[r²SCAN] MnFePt2 in I4/mmm, tetragonal: density ρ = 14.54 g/cm3, energy relative to the most stable decomposition products = 24 meV/atom, atomization energy per atom = 5.34 eV/atom, DOS at the Fermi level = 0.38 per eV per atom
[PBE0] BaBiF5 in R3m, rhombohedral: volume = 14.9 Å³/atom
[HSE06] Cu4SiP8 in I4_1/a, tetragonal: formation enthalpy = -0.21 eV/atom
[r²SCAN] AgTe2 in Pa-3, cubic: net spin moment = 0.00 Bohr magnetons per atom
[r²SCAN] CsY2CuTe4 in Cmcm, orthorhombic: volume = 33.5 Å³/atom
[r²SCAN] Ta2OsPtSn2 in P-4m2, tetragonal, no spin: formation enthalpy = -0.44 eV/atom
[r²SCAN] NbVSe4 in P2/m, monoclinic: formation enthalpy = -0.91 eV/atom
[r²SCAN] Sr2CuCoO4 in Pmmm: largest atomic magnetic moment = 2.26 μB, saturation magnetisation μ_0M_s = 0.00 T